Computed values

At the rev-vdW-DF2 level, the reaction Al(C2H5)3* → Al(C2H5)2* + C2H5* on Al-terminated θ-CuAl2(001) precovered with 2.2 dmap per nm² (1.83 nm² cell, dmap: 1-dimethylamino-2-propoxide) (remark: the layer rearranges into a higher form than its reference, and a lower one may exist) shows an aluminum-carbon distance in the activated complex (bond being broken) of 2.88 Å, a modulus of the imaginary harmonic frequency of the transition structure on a rigid slab of 71 cm⁻¹ and a zero-point vibrational energy correction to the forward reaction barrier of -0.01 eV.
At the rev-vdW-DF2 level, Al(C2H5)3(ads) → Al(C2H5)2(ads) + C2H5(ads) on Al3Sc(111) (Al/Sc termination, Al precoverage 16.4 nm⁻²) (1.16 nm² surface supercell) shows an aluminum-carbon distance in the activated complex (bond being broken) of 2.82 Å, a modulus of the imaginary harmonic frequency of the transition structure on a rigid slab of 59 cm⁻¹ and a zero-point vibrational energy correction to the forward reaction barrier of -0.01 eV.